DFT results

Compound; Symmetry; Case; Functional; Result; experimental value
intermetallic ZrHf2Mo; #123; lattice parameters set to ZrTi2Mo values; HSE06; "density of states within about 0.2 eV of the Fermi energy 1.094 states/eV per atom; Fermi velocity averaged over the Fermi surface 4.596 10⁵ m/s"; -
MnAu2Ga; Fm-3m; on the lattice of MnCu2Ga; LDA; "density of states within about 0.2 eV of the Fermi energy 0.470 states/eV per atom; Fermi velocity averaged over the Fermi surface 6.097 10⁵ m/s; spin polarisation of the electronic states near the Fermi level -31.21 %; maximum local spin moment 2.859 μ_B"; -
intermetallic Sc3Mn2Pd; #123; -; r2SCAN+SOC; "density of states within about 0.2 eV of the Fermi energy 0.997 states/eV per atom; maximum local spin moment 3.794 μ_B; maximum absolute m_orb over all atomic sites 0.006 μ_B"; -
intermetallic Sc2ZnAl; #123; under biaxial strain of +1% in the (110) plane; r2SCAN+D3(BJ); "density of states within about 0.2 eV of the Fermi energy 0.567 states/eV per atom; Fermi velocity averaged over the Fermi surface 3.871 10⁵ m/s; E_strain 2.387 meV/atom; ⟨σ∥⟩ (tension positive) 1.965 GPa"; -
Zr2AlC MAX phase; P63/mmc; -; HISS; density of states within about 0.2 eV of the Fermi energy 0.235 states/eV per atom; -
TiNb2Si2C5; R3m; on the lattice of HfNb2Si2C5; r²SCAN; density of states within about 0.2 eV of the Fermi energy 0.377 states/eV per atom; -
niobium osmium arsenide (NbOsAs); #216; lattice parameters set to NbOsSb values; revTPSS; density of states within about 0.2 eV of the Fermi energy 0.046 states/eV per atom; -
lanthanum cobalt lead silicide (La2Co2PbSi); #99; -; r²SCAN; "density of states within about 0.2 eV of the Fermi energy 0.500 states/eV per atom; spin polarisation of the electronic states near the Fermi level -23.40 %; maximum local spin moment 1.582 μ_B"; -
Ti2N; Pnnm; on the lattice of Zr2N; PBEsol; "density of states within about 0.2 eV of the Fermi energy 0.656 states/eV per atom; Drude plasma energy ħω_p averaged over directions 2.981 eV; mean ρ0 × λ over crystal directions 16.05 10⁻¹⁶ Ω m²"; -
Hf4Al2CF; P-3m1; -; PBEsol; "density of states within about 0.2 eV of the Fermi energy 0.431 states/eV per atom; G_VRH 67.07 GPa; Young's modulus (Voigt–Reuss–Hill average) 170.1 GPa; c11 239.8 GPa; c12 64.53 GPa; c13 87.65 GPa"; -
corundum-type O3V2; #167; under biaxial strain of -1.2% in the (10-10) plane; PBEsol; "density of states within about 0.2 eV of the Fermi energy 0.329 states/eV per atom; spin polarisation of the electronic states near the Fermi level 32.85 %; maximum local spin moment 0.854 μ_B"; unstrained O3V2 (R-3c): ordered moment 1.2 μB (for V)
intermetallic Ti5V; #189; -; HSE06; density of states within about 0.2 eV of the Fermi energy 0.985 states/eV per atom; -